DFT results

When CH3CH(CH3)OH adsorbed on the (0001) surface of ruthenium precovered with 1.3 cod per nm² (1.59 nm² cell, cod: 1,5-cyclooctadiene) is calculated with optB88-vdW//rev-vdW-DF2 (remark: the same calculation in rev-vdW-DF2 missed its lab check on clean surfaces), the E_ads (negative if bound) is -0.80 eV.
When a T-phase (P42/nmc) ZrO2 (112) film with 8 layers of metal ions and vacuum on both sides (indexed using lattice constants 3.6 × 3.6 × 5.2 Å, uncoated, variable-cell relaxation in plane, as-cut area basis) is calculated with r2SCAN+rVV10 (remark: this method missed its lab check; the film left that phase as it relaxed, and what it became depends on the search), the percentage change from bulk in the separation of cation layers 1 and 2 (labelled from the surface inwards, mean of upper and lower faces) is -1.4 %, the percentage change from bulk in the separation of cation layers 2 and 3 (labelled from the surface inwards, mean of upper and lower faces) is 8.2 %, the percentage change from bulk in the separation of cation layers 3 and 4 (labelled from the surface inwards, mean of upper and lower faces) is 10.2 % and the percentage change from bulk in the separation of cation layers 4 and 5 (labelled from the surface inwards, mean of upper and lower faces) is 7.5 %.
When a defect pair of substitutional magnesium on the indium site and substitutional silicon on the indium site (Mg_In–Si_In) in zinc-blende indium(III) phosphide (charge 0, Cs symmetry, local vibrational mode: the 2nd highest of 12 found about its light atoms) is calculated with HSE06 at r2SCAN's lattice (remark: further local modes may be missing), the ω_harm (64-site cell, 1 k-point) is 417 1/cm.
When Sn on In's site in ZnInGaO4 (space group R3m) (ordered model, charge +1, no free-carrier scattering, 1e20 defects/cm³) is calculated with HSE06 (partly with r2SCAN force constants) + T-matrix and Boltzmann transport (remark: the same calculation in r2SCAN missed its lab check on dopants that give free carriers; the defect's scattering is probably a little low; the real, disordered material conducts heat much less well), the mean phonon scattering rate at 0.5 THz due solely to defect-induced IFC changes is 0.0030 ns⁻¹, the mean phonon scattering rate at 1 THz due solely to defect-induced IFC changes is 0.042 ns⁻¹, the mean phonon scattering rate at 1.5 THz due solely to defect-induced IFC changes is 0.18 ns⁻¹ and the mean phonon scattering rate at 2 THz due solely to defect-induced IFC changes is 0.51 ns⁻¹.